Calculations on the 180° polarization domain wall on (31-40) in wurtzite-structure ZnO (IDB*-type boundary kinked every 3½ cells, advancing by displacement of its kinks, biaxially strained by +4% in the plane normal to the polar axis) with r²SCAN+rVV10 yield a Zn mean bond length (domain interior) of 1.995 Å, a mean bond length dav of Zn in the domain-wall layer of 1.999 Å and a ⟨d(Zn)⟩, saddle point of wall motion of 2.003 Å.